DFT results

Crystal	Symmetry	Functional	Computed G0W0 band gap without excitonic effects [eV]
orthorhombic CsNbO2F2	Amm2	G0W0@r²SCAN, before the exciton	4.65
PbBiO2Br	I4mm	G0W0@r²SCAN, before the exciton	3.09
Na2SrSnSe4	Fmm2	G0W0@r²SCAN, before the exciton	3.01
triclinic SrGeO3 (strontium germanate)	P-1	G0W0@r²SCAN, before the exciton	6.55
trigonal CaMg2P2	P-3m1	G0W0@r²SCAN, before the exciton	2.64
monoclinic ThTeO5	C2/c	G0W0@r²SCAN, before the exciton	4.57
monoclinic Mg2Ga2O5	C2/m	G0W0@r²SCAN, before the exciton	5.16
Li3HSe	Pm-3m	G0W0@r²SCAN, before the exciton	5.45
trigonal Rb2Ge2Si2O7	P-3m1	G0W0@r²SCAN, before the exciton	5.86
CsI2Br	R3m	G0W0@r²SCAN, before the exciton	3.67
rhombohedral KYO2	R-3m	G0W0@r²SCAN, before the exciton	6.55